Crystal; System; Theory; Remark; Result
the reaction SiH3N(CH3)2* → N(CH3)2* + SiH3* on Ru/Si-terminated CsCl-type RuSi(110) precovered with 6.2 CO per nm²; 0.97 nm² cell; rev-vdW-DF2; "this method missed its lab check on clean surfaces' barriers; the surface itself rearranges; an adsorbed state may be short-lived; no saddle was found on the path"; energy of the proposed path's top above the adsorbed reactant 0.66 eV
dissociative step H2* → 2 H* on the Rh(111) slab precovered to 2.5 MeCp nm⁻²; slab area 1.57 × 10⁻¹⁴ cm² per cell; optB88-vdW//rev-vdW-DF2; "the same calculation in rev-vdW-DF2 missed its lab check on clean surfaces' barriers; an adsorbed state may be short-lived; only a state on top of the layer, and a chemisorbed one may have been missed; it may split as it lands; no saddle, as the path falls straight to the products"; energy of the proposed path's top above the adsorbed reactant 0.17 eV
elementary step Co(CH2CHCH2)(CO)3* → Co(CH2CHCH2)(CO)2* + CO* over the Co/Si termination of CoSi(100) after deposition of 20.5 Co atoms per nm²; slab area 1.56 × 10⁻¹⁴ cm² per cell; RPBE//rev-vdW-DF2; "may include the slab's own magnetism; an adsorbed state may be short-lived; it may split as it lands; the barrier may be far too high, as the top wasn't joined to the reactant; no saddle, as the path falls straight to the products"; energy of the proposed path's top above the adsorbed reactant 0.23 eV
reaction HfCp(NH)Cl3* → Hf(HCl)CpNCl2* on Hf/N-terminated HfN(100); -; rev-vdW-DF2; "this method missed its lab check; probably too high; no saddle, and the path may rise further"; energy of the proposed path's top above the adsorbed reactant 3.11 eV
dissociation of adsorbed HI into adsorbed H and I on Si-terminated CoSi2(111); -; r2SCAN+rVV10//rev-vdW-DF2; "the same calculation in rev-vdW-DF2 missed its lab check; probably too high; no saddle, as the path falls straight to the products"; "energy of the proposed path's top above the adsorbed reactant 0.08 eV; energy of the proposed path's top relative to the gas-phase reactant -0.20 eV"
diene decoordination Ru(dmbd)(CO)3* → Ru(CO)3* + dmbd* on CO-covered Ru(0001) (3.8 nm⁻²); 1.59 nm² cell, dmbd: 2,3-dimethylbutadiene; r2SCAN+rVV10//rev-vdW-DF2; "the same calculation in rev-vdW-DF2 missed its lab check on clean surfaces' barriers; a ligand is bound by another atom than usual; an adsorbed state may be short-lived; the barrier may be far too high, as the top wasn't joined to the reactant; no saddle, as the path falls straight to the products"; energy of the proposed path's top above the adsorbed reactant 0.78 eV
the reaction SiH2I2* → SiH2I* + I* on Ni/Si-terminated NiSi(111) precovered with 1.9 acac per nm²; 1.54 nm² cell, acac: acetylacetonate; RPBE//rev-vdW-DF2; "no saddle was found on the path; the reactant is unbound in this method, so this means little"; energy of the proposed path's top above the adsorbed reactant 0.31 eV
transfer of one chlorine atom from RhCl(CO)2* to the surface, leaving Rh(CO)2*, on RhAl(110) (Al/Rh-terminated, 5.9 preadsorbed CH3/nm²); slab area 1.01 × 10⁻¹⁴ cm² per cell; RPBE//rev-vdW-DF2; "it may split as it lands; no saddle, as the path falls straight to the products"; energy of the proposed path's top above the adsorbed reactant 0.00 eV